An O atom (bonded to C, and to Ta of the surface) of intact adsorbed acetone on TaN(100) (cubic, clean, distorted) (surface concentration Γ = 0.65 nm⁻²) was studied in RPBE ΔSCF on r²SCAN+rVV10 geometries (remark: its lab check passed, but had no case like this; the thin slab distorts; the surface is metastable, as it has a lower form; the slab is probably too thin, so it may be 0.4 eV off), where its O 1s binding energy (referenced to the Fermi level, calibrated to one measured line) equals 530.66 eV.
An ordered monolayer of the alkyne C20H38 (R-C≡CH → RCC* + ½ H2, R = octadecyl) on pristine (110) face of RuAl (3.99 molecules per square nanometre, with 1 in the computational cell) was studied in rev-vdW-DF2 (remark: this kind of calculation missed its lab check; r2SCAN+rVV10's magnetism here may be an artefact; such changes were mostly too negative), where its ΔΦ equals -0.73 eV.
The band of the skeletal bend at CH bonded to two C and Ru (mixed with the skeletal bend at Ru bonded to five C and four Ta; bend of CH bonded to two C and Ru; the higher in wavenumber of 2 such; 2 modes per cell) at the reacting site after the step RuCp2 → Ru(C5H5)* + C5H5* on uncovered (110) face of tantalum (cell area 1.2 nm²) was studied in rev-vdW-DF2 (remark: not checked against measurements; the product may have lower forms), where its absolute IR intensity A per cell (E-field perpendicular to the surface) equals 0.0 km/mol.
the elementary step SiI₂N(C(CH₃)(NCH₃))(CH₃)* → I* + SiIN(C(CH₃)(NCH₃))(CH₃)* on Ni/Si-terminated NiSi(010), axis setting b < a < c was studied in RPBE//rev-vdW-DF2 (remark: not checked against measurements), where its reaction energy for separately adsorbed reactants and products equals -0.70 eV.
a 6-atom Al cluster on Si(111), with one H on each top Si atom (lowest form found, unreacted with the surface) was studied in r²SCAN+rVV10 (remark: this method missed its lab check; the intact adatom is only metastable; a larger cell may hold a lower, longer shape; rests on an intact structure that is metastable against reacting with the surface; the heaped form may be barely stable, or a saddle), where its energy per atom to break the cluster up completely into isolated adatoms on the surface equals 1.38 eV and its binding energy of one atom to the rest of the adsorbed cluster, relative to an isolated adatom (positive if bound) equals 2.45 eV.
A C atom (in C2H6NZr; bonded to 3 H and N; one of 2 alike) of the adsorbed product of the step O-H* + (O)2Zr(NMe2)2* → (O)3Zr(NMe2)* + HNMe2 (earlier: Zr(NMe2)4 binds at O-H and loses NMe2 as HNMe2, then the grafted group loses NMe2 as HNMe2 to another O-H) on amorphous SiO₂ with 4.1 OH groups/nm² (surface concentration Γ = 0.69 nm⁻²) was studied in r²SCAN ΔSCF on r²SCAN+rVV10 geometries (remark: not checked against measurements; one small patch, and a learned potential made the glass; the surface is metastable, as it has a lower form; the product may have lower forms), where its C 1s BE shift relative to the average over 8 C atoms with 3 H and one N neighbor in free Zr(NMe2)4 molecules equals 0.58 eV, its initial-state part of the C 1s shift (relative to C bonded to 3 H and N in gaseous Zr(NMe2)4, a mean over 8 such atoms) equals 0.97 eV and its relaxation (final-state) contribution to the C 1s core-level shift relative to C bonded to 3 H and N in gaseous Zr[N(CH3)2]4, mean over 8 such atoms equals -0.39 eV.
A Ni dopant on a Ti site (Ni_Ti) in anatase TiO₂ (space group I4₁/amd) (total spin moment of 0 μB in the 0 charge state and 1 μB in the -1 charge state) was studied in HISS + one-dimensional multiphonon theory with HSE06 coupling (remark: the same atoms are lower as another defect; the host also self-traps holes; other routes probably dominate; such values missed their lab check badly, and real capture can be far faster), where its σp(T = 300 K) for direct multiphonon capture of a hole at a defect of charge -1 equals 1.6e-17 cm².
gaseous ScOBr (name: bromooxoscandium) was studied in G0W0@ωB97X-D3(BJ)//ωB97X-D3(BJ) (remark: not checked against measurements), where its ionisation energy of occupied level 7, counted from the highest, degenerate levels grouped equals 25.8 eV and its ionisation energy of occupied level 8, counted from the highest, degenerate levels grouped equals 39.2 eV.
An O atom (of a hydroxyl; neighbours Ga at 2.03 Å (which has 5 O), Zn at 2.04 Å (4 O), In at 2.16 Å (6 O); H at 0.994 Å; 0.99 Å from the defect) at interstitial H (charge +1; as a hydroxyl; nearest metals Zn at 2.4 Å, Ga at 2.5 Å, In at 2.7 Å, Zn at 2.8 Å and Zn at 2.9 Å) in amorphous multicomponent oxide with In, Ga and Zn cations in a mole ratio of 1:2:1 was studied in r²SCAN with half a core hole (remark: such values missed their lab check; a learned potential made the glass), where its O K-edge NEXAFS onset shift referenced to the same atom without the defect equals 1.88 eV and its change in oxygen K-edge X-ray absorption centroid energy from that of the same atom without the defect equals 1.23 eV.
Within optB88-vdW//rev-vdW-DF2, Ir(C2H4)2(acac) adsorbed on Ir(211) precovered with 4.4 Al per nm² (1.82 nm² cell, acac: acetylacetonate) (remark: the same calculation in rev-vdW-DF2 missed its lab check on clean surfaces; an adsorbed state may be short-lived) is found to have an adsorption energy E_ads (negative = bound) of -3.60 eV.
The reaction Si-O + H2 → Si-H + H-O of one molecule with one Si-O bond in amorphous Zn2SiO4 (lowest found in a search over such bonds) was studied in PBE0-D3(BJ) on r²SCAN+rVV10 geometries (remark: barely checked against measurements; a learned potential made the glass; probably about 0.2 eV too low, to judge by coupled cluster on molecules; the search is unsure in glasses with a metal; reducing the cations instead may be far more favourable; a higher saddle may lie on the way), where its transition state energy ETS (referenced to the free gas and pristine glass) equals 1.14 eV.
Within PBEsol ΔSCF on r²SCAN geometries, the Si-Zr pair (Si_Al–Zr_Al) in sapphire (Al₂O₃) (charge -2, atom: Si with 3 O at 1.93 Å and 1 Al at 2.37 Å, part of the defect) (remark: such values missed their lab check; the frozen core may make Si's shifts 10 to 20% too large) is found to have a Si 2p XPS chemical shift vs. Si on the Al site (q = +1) of -5.42 eV.
Within HISS, substitutional Sn on an In site near the amorphous HfO₂/amorphous In₃GaZn₂O₈ interface (4.0 Å into the amorphous In3GaZn2O8 from interface 2, at a site bonded to 5 O, Fermi level at the VBM of amorphous In3GaZn2O8, against grey Sn and tetragonal In) (remark: one site in one model; a hybrid's energy for a metal is a doubtful reference; not checked against measurements) is found to have a formation energy of the +1 charge state of -2.51 eV.
The ligand transfer F* + BBr3 → Br* + BFBr2, which hands Br to a top Sc atom (originally bonded to 5 F) on ScF₃(100) surface at its five-coordinated site (1.62 nm² surface cell) was studied in RPBE//r²SCAN+rVV10 (remark: r2SCAN+rVV10 missed its lab check on barriers; a higher saddle may lie on the way; a lower path may exist; the saddle covers only a later part of the step), where its activation energy from the adsorbed state equals 0.28 eV and its TS energy relative to separated reactants equals 0.12 eV.
the vapor-phase protolysis Si(CH₃)₃(N(CH₃)₂) + CH₃SH -> Si(CH₃)₃(SCH₃) + HN(CH₃)₂ was studied in ωB97M-V//ωB97X-D3(BJ), where its ΔrH(298 K) equals -4.3 kJ mol⁻¹, its ΔG of reaction at 100 °C and 1 bar equals -6.1 kJ mol⁻¹, its ΔG of reaction at 200 °C and 1 bar equals -6.5 kJ mol⁻¹, its ΔG of reaction at 300 °C and 1 bar equals -6.9 kJ mol⁻¹ and its ΔG of reaction at 400 °C and 1 bar equals -7.2 kJ mol⁻¹.
Within HSE06+rVV10 on r²SCAN+rVV10 geometries, lone vanadium adatom on suspended monolayer 1H-MoSe₂ with one Mo vacancy and its entire first Se coordination shell of six atoms also vacant (remark: not checked against measurements; the top is a crossing of two electronic states; the empty opening is metastable; leaving the opening costs more) is found to have a penetration barrier through the sheet from the most stable site of 1.13 eV.